Calculated properties

reaction Ru(CH2CHCHCH2)(PhEt)(g) + H2(g) → Ru(s) + PhEt(g) + 2 C2H4(g), PhEt: ethylbenzene by ωB97M-V with measured sublimation enthalpies (remark: this method missed its lab check) => reaction enthalpy ΔH at T = 298 K -1.21 eV